First-principles data

SevenNet-0 (machine-learned potential) predicts that orthorhombic Ge$_2$InGa$_3$S$_8$ [C222] (remark: without LO-TO splitting) has a top zone-centre optical mode of 326 cm⁻¹.
MACE-MPA-0 (machine-learned potential) predicts that monoclinic CdMgLi$_4$O$_4$ [C2/m] has a ΔH$_f$ of -1.9 eV/atom.
DFT-LDA gives naquite (iron monosilicide) (at 8 GPa) a volume per atom of 10 Å³ per atom.
DFT (r2SCAN) predicts that PdAuAg6 [P4/mmm] (-1.6% biaxial strain in the (001) plane) has a length of lattice vector a of 4.016 Å, a unit-cell edge length c of 8.341 Å, a crystal density of 11.73 g cm⁻³, a mean nearest-neighbour distance of 2.840 Å, a minimum distance from Pd to its nearest neighbors of 2.840 Å and a first-shell Pd bond distance (max.) of 2.871 Å.
DFT (PBEsol) gives monoclinic HfW$_2$Si$_6$ [C2/m] (on the lattice of W2MoSi6) a calculated E$_{gap}$ of 0.0 eV.
DFT (PBEsol) gives monoclinic SnGe$_2$SiO$_8$ [P2/m] (-0.5% biaxial strain in the (001) plane) (remark: without LO-TO splitting) a top zone-centre optical mode of 848 cm⁻¹.
PBE+D3(BJ) gives GeSSe [P3m1] (-0.5% uniaxial strain along [1-100]) a calculated E$_{gap}$ of 0.0 eV.
hybrid DFT (HSE06) gives tetragonal Sn$_2$ZnCdCu$_4$S$_8$ [P$\bar{4}$2m] (-0.5% biaxial strain in the (001) plane) a calculated E$_{gap}$ of 1.2 eV.